First-principles data

Ba1 F1 Mn1 P1 [P4/nmm]
functional: GW (G0W0 from r2SCAN)
calculated energy gap: 1.80 eV

Cu1 I1 Se3 [R-3m]
functional: hybrid DFT (HSE06)
calculated energy gap: 2.01 eV
experiment: band gap 1.95 eV

Eu2 P2 Zn1 [Cmc2_1]
functional: hybrid DFT (HSE06)
calculated energy gap: 0.10 eV

Ba1 Cr1 H6 Rb1 [F-43m]
functional: hybrid DFT (HSE06)
calculated energy gap: 4.74 eV

Mo1 Na1 O7 P2 [P2_1/c]
functional: hybrid DFT (HSE06)
calculated energy gap: 4.07 eV

Pd1 Sb1 V6 [Pm-3]
functional: DFT (r2SCAN)
calculated energy gap: 0.00 eV

Cl8 K2 Se1 [C2/m]
functional: hybrid DFT (HSE06)
calculated energy gap: 2.80 eV

Cl1 F1 H2 Si1 [Cmc2_1]
functional: hybrid DFT (HSE06)
calculated energy gap: 6.71 eV